{"compound": "trigonal BaSrPd2As2", "space_group": "P-3m1, trigonal", "method": "DFT (PBEsol)", "elastic constant C33 [GPa]": 86.58, "elastic constant C44 [GPa]": 27.46, "Drude plasma energy (mean over directions) [eV]": 4.425, "Drude plasma energy (in the basal plane) [eV]": 5.332, "Drude plasma energy (along c) [eV]": 1.367, "resistivity times mean free path, ρλ (mean over directions) [10⁻¹⁶ Ω m²]": 15.38}
{"compound": "PtZn2", "space_group": "P-3m1", "method": "HSE06 hybrid DFT", "calculated band gap [eV]": 0.00}